Computed values

Experimentally, Pt0.5Ni0.5 (alloy, disordered fcc, Fm-3m) has a band gap of 0 eV (a metal, no gap). With r2SCAN, we obtain for NiPt [No. 139] a theoretical band gap in the presence of spin-orbit coupling of 0.00 eV.